First-principles data

[DFT-r2SCAN] MgZnGa6 (space group P4/mmm, #123): product of resistivity and electron mean free path along the least favourable axis = 15.6 ×10⁻¹⁶ Ω m²
[DFT-r2SCAN] Ti2SnS (space group R3m, #160): product of resistivity and electron mean free path along the least favourable axis = 27.2 ×10⁻¹⁶ Ω m²
[r²SCAN+rVV10] YSc5Sb6 (space group C2/m, #12): product of resistivity and electron mean free path along the least favourable axis = 54.1 ×10⁻¹⁶ Ω m²
[DFT-r2SCAN] Hf3Cu2Al7 (space group R-3m): product of resistivity and electron mean free path along the least favourable axis = 27.4 ×10⁻¹⁶ Ω m²
[DFT-r2SCAN] TaPd14Cu (space group P4/mmm): product of resistivity and electron mean free path along the least favourable axis = 13.9 ×10⁻¹⁶ Ω m²
[DFT-r2SCAN] delta-Ga (space group R-3m): product of resistivity and electron mean free path along the least favourable axis = 11.6 ×10⁻¹⁶ Ω m²
[r²SCAN+rVV10] GeTe (space group R-3m, #166): product of resistivity and electron mean free path along the least favourable axis = 321 ×10⁻¹⁶ Ω m²
[DFT-r2SCAN] Ta5Ga2Sn (space group I4/mcm, #140): product of resistivity and electron mean free path along the least favourable axis = 23.1 ×10⁻¹⁶ Ω m²
[DFT-r2SCAN] WPd4Pt (space group P2/m, #10): product of resistivity and electron mean free path along the least favourable axis = 21.4 ×10⁻¹⁶ Ω m²
[DFT-r2SCAN] Mg3Cu2Zn9 (space group Immm, #71): product of resistivity and electron mean free path along the least favourable axis = 13.9 ×10⁻¹⁶ Ω m²
[DFT-r2SCAN] Ti6Co2N (space group P21/c): product of resistivity and electron mean free path along the least favourable axis = 35.0 ×10⁻¹⁶ Ω m²
[DFT-r2SCAN] FeIr2Al8 (space group Immm, #71): product of resistivity and electron mean free path along the least favourable axis = 50.6 ×10⁻¹⁶ Ω m²
[DFT-r2SCAN] ScCoAl2 (space group Cmcm, #63): product of resistivity and electron mean free path along the least favourable axis = 14.5 ×10⁻¹⁶ Ω m²
[DFT-r2SCAN] RhGaAl (space group I4mm, #107): product of resistivity and electron mean free path along the least favourable axis = 16.5 ×10⁻¹⁶ Ω m²
[DFT-r2SCAN] Sr4CaAg2 (space group P21/m): product of resistivity and electron mean free path along the least favourable axis = 30.0 ×10⁻¹⁶ Ω m²
[DFT-r2SCAN] Zr5Si3S (space group P63/mcm): product of resistivity and electron mean free path along the least favourable axis = 36.9 ×10⁻¹⁶ Ω m²
[DFT-r2SCAN] TiCo5Ga2 (space group I4/mmm, #139): product of resistivity and electron mean free path along the least favourable axis = 31.8 ×10⁻¹⁶ Ω m², current spin polarization = 72 %
[DFT-r2SCAN] VCrAlC (space group R3m, #160): product of resistivity and electron mean free path along the least favourable axis = 35.5 ×10⁻¹⁶ Ω m²
[DFT-r2SCAN] CaNi6Ga4 (space group P-6m2, #187): product of resistivity and electron mean free path along the least favourable axis = 19.0 ×10⁻¹⁶ Ω m²
[DFT-r2SCAN] ScHf2Cu4Ge4 (space group Immm, #71): product of resistivity and electron mean free path along the least favourable axis = 33.4 ×10⁻¹⁶ Ω m²
[DFT-r2SCAN] TaPdGe (space group Pnma): product of resistivity and electron mean free path along the least favourable axis = 25.4 ×10⁻¹⁶ Ω m²
[DFT-r2SCAN] InGaSn2 (space group P4/mmm, #123): product of resistivity and electron mean free path along the least favourable axis = 8.24 ×10⁻¹⁶ Ω m²
[DFT-r2SCAN] ScFe2Pd8 (space group C2/m, #12): product of resistivity and electron mean free path along the least favourable axis = 24.7 ×10⁻¹⁶ Ω m², current spin polarization = 48 %
[DFT-r2SCAN] Ce4TiO4Se4 (space group C2/m, #12): product of resistivity and electron mean free path along the least favourable axis = 317 ×10⁻¹⁶ Ω m², current spin polarization = 100 %
[DFT-r2SCAN] NbZn3Ga3 (space group R-3m): product of resistivity and electron mean free path along the least favourable axis = 20.2 ×10⁻¹⁶ Ω m²
[DFT-r2SCAN] Sc2IrGa3 (space group P63/mmc, #194): product of resistivity and electron mean free path along the least favourable axis = 164 ×10⁻¹⁶ Ω m²
[DFT-r2SCAN] La2Rh2H5 (space group Imma, #74): product of resistivity and electron mean free path along the least favourable axis = 13.1 ×10⁻¹⁶ Ω m²
[DFT-r2SCAN] ZrAu6In (space group C2/m, #12): product of resistivity and electron mean free path along the least favourable axis = 39.2 ×10⁻¹⁶ Ω m²
[DFT-r2SCAN] YMgSi2 (space group I41/amd): product of resistivity and electron mean free path along the least favourable axis = 68.5 ×10⁻¹⁶ Ω m²
[DFT-r2SCAN] LaPt3Al2 (space group P6/mmm, #191): product of resistivity and electron mean free path along the least favourable axis = 26.8 ×10⁻¹⁶ Ω m²
[r²SCAN+rVV10] BiSn3Se6 (space group P21/m, #11): product of resistivity and electron mean free path along the least favourable axis = 231 ×10⁻¹⁶ Ω m²
[DFT-r2SCAN] ScIrCuSi2 (space group I-4m2, #119): product of resistivity and electron mean free path along the least favourable axis = 15.6 ×10⁻¹⁶ Ω m²